Simulation summary

PrRhGe3 (space group I4mm) was studied in hybrid DFT (HSE06), where its undoped electrical conductivity over relaxation time along the a axis at 300 K equals 400 ×10¹⁸ per Ω m s, its undoped electrical conductivity over relaxation time along the a axis at 600 K equals 410 ×10¹⁸ per Ω m s, its undoped electrical conductivity over relaxation time along the a axis at 900 K equals 410 ×10¹⁸ per Ω m s, its intrinsic c-axis conductivity normalised by the relaxation time τ at 300 K equals 360 ×10¹⁸ per Ω m s, its intrinsic c-axis conductivity normalised by the relaxation time τ at 600 K equals 370 ×10¹⁸ per Ω m s and its intrinsic c-axis conductivity normalised by the relaxation time τ at 900 K equals 370 ×10¹⁸ per Ω m s.